Calculated properties

Ba2BN2H3 (Cm) was studied in DFT-HSE06, where its theoretical minimum direct band gap equals 4.46 eV.
Within r2SCAN0, lithium trifluoroberyllate (No. 88) is found to have a theoretical minimum direct band gap of 12.39 eV, a ρ of 2.86 g/cc and a decomposition energy (negative if stable) of 73 meV per atom.
Within DFT-HSE06, CsInBiSb (No. 7) is found to have a theoretical minimum direct band gap of 1.54 eV.
trilithium hexafluoroaluminate (No. 12) was studied in DFT-HSE06, where its theoretical minimum direct band gap equals 10.63 eV.